DFT results

ZnO (P63mc) with Ti on 2.08% of the Zn sites (8.8×10²⁰ cm⁻³) (periodic array of neutral dopants, at the undoped r2SCAN lattice, no spin-orbit coupling) was studied in TASK on r2SCAN geometries (remark: not checked against measurements), where its mean energy of the second-lowest minority-spin Ti d level in the conduction band (above the valence band edge) equals 4.98 eV, its bottom of the second-lowest minority-spin Ti d level in the conduction band (above the valence band edge) equals 4.54 eV, its top of the second-lowest minority-spin Ti d level in the conduction band (above the valence band edge) equals 5.40 eV, its filling of the second-lowest minority-spin Ti d level in the conduction band equals 0.0 % and its share on Ti of the second-lowest minority-spin Ti d level in the conduction band equals 61 %.